Mg1 Ni2 Si1 (P6_3/mmc, No. 194)
functional: r2SCAN
computed band gap: 0.0 eV